* surface reaction SiH₃Cl* → SiH₂Cl* + H* on CoSi (100), Co/Si-terminated, carrying 1.9 Cp per nm² beforehand, supercell area of 1.56 nm²: RPBE//rev-vdW-DF2 (remark: not checked against measurements; it may split as it lands) surface reaction energy ΔE, each adsorbate in its own cell -0.13 eV